Compound  System  Method  Remark  Result
Ir(111) (clean)  band of the antisymmetric C-H stretch of CH2 bonded to C and Ir (one mode per cell) at the reacting site after the step Pt(MeCp)Me3 → C9H15Pt* + H* (Pt(MeCp)Me3 dissociates at a C-H bond of the ring's methyl), cell area 1.0 nm²  rev-vdW-DF2  the product may have lower forms  mean length of the stretching bonds 1.098 Å
CdTe (space group F-43m) doped with 2.3×10²⁰ cm⁻³ Al occupying 1.56% of the Cd sublattice  non-SOC calculation, ordered array of charge-neutral dopants, undoped r2SCAN+rVV10 cell parameters  TASK on r²SCAN geometries  not checked against measurements  dopant scattering potential for electrons (rms matrix element times cell volume, between states 0.42 Å⁻¹ apart and 0.82 eV from the band edge) 150 eV Å³